r²SCAN gives Ag2Pt5 [I4/mmm] (using the Ag2Ru5 cell parameters) an electronic density of states near the Fermi level (within about 0.2 eV) of 1.069 states/eV per atom.
LDA gives CaZn2GaAl [F222] a cell volume per atom of 17.9 Å3/atom.
PET-OMAD-S+D3(BJ) (machine-learned potential) gives YHTe2 [P21/m] a cell volume per atom of 26.1 Å3/atom.
Stillinger-Weber (force field) gives ordered ZnSe0.75Te0.25 [Cm] a lowest optical-branch frequency at the BZ center (negative for an imaginary mode) of 77.60 cm⁻¹.
r²SCAN gives Ti2VMoN2 [Imm2] (-1% uniaxial strain parallel to [001]) a cell volume per atom of 11.8 Å3/atom.
HISS gives Si4CGe3 [P3m1] a calculated bandgap of 0.00 eV.
BEEF-vdW predicts that MoReSi [P-62m] has an electronic density of states near the Fermi level (within about 0.2 eV) of 0.538 states/eV per atom.
GGA-PBEsol gives ordered In0.6Ga0.4N [I-4m2] a bulk modulus of 153 GPa.
optB88-vdW predicts that Sr4CdSnP2As2 [Pm] has a directionally averaged hole effective mass (harmonic mean) of 0.291 m_0.
GGA-PBEsol predicts that BaMgCu2 [R-3m] (using the BaMgAu2 cell parameters) has a resistivity ρ at 300 K of 26.8 μΩ cm.
MS-PBEl gives Na2ScGaS4 [I-4] an E_f of -1.28 eV atom⁻¹.
HSE predicts that Ag2Ga2Se3Te [C2] has a lowest optical-branch frequency at the BZ center (negative for an imaginary mode) of 30.66 cm⁻¹.
HSE gives ordered Hf0.5Ti0.5Au [P4mm] a cell volume per atom of 18.1 Å3/atom.
N12 gives Sc3SbSe2Te4 [R3m] (remark: doubtful: the gap is so narrow that the bands may be inverted) a m_e* of 0.76 m_0.
SOGGA11 gives Nb3MoS8 [R3m] a calculated bandgap of 0.00 eV.
PET-OMat-S (machine-learned potential) gives MoNiGe [Imma] an E_f of -0.10 eV atom⁻¹.
LDA gives Sr2PtH4 [I4/mmm] a directionally averaged hole effective mass (harmonic mean) of 0.569 m_0.
PET-OMAD-S (machine-learned potential) predicts that SrMg5N2Sb2 [I4/mmm] has a cell volume per atom of 18.1 Å3/atom.
r2SCAN+SOC gives L12 Ni3In an electronic density of states near the Fermi level (within about 0.2 eV) of 0.714 states/eV per atom, a maximum atom-resolved spin moment of 0.342 μB and a max. abs. orbital moment on a single atom of 0.025 μB.
GGA-PBEsol predicts that Pt3Pd2 [P-3m1] (using the Pt3Au2 cell parameters) (remark: without LO-TO splitting) has a maximum zone-center phonon frequency (no LO-TO splitting) of 171 cm⁻¹.
r²SCAN predicts that Sr2PdPtP2 [Pc] has a cell volume per atom of 21.6 Å3/atom.
GGA-PBEsol predicts that Cs2NaLiSe2 [P-4m2] has a m_e* of 0.25 m_0.
HSE gives LiSr2NSe [P4/mmm] a m_e* of 0.27 m_0.
HSE gives TiAgB [Cmcm] an electronic density of states near the Fermi level (within about 0.2 eV) of 0.317 states/eV per atom.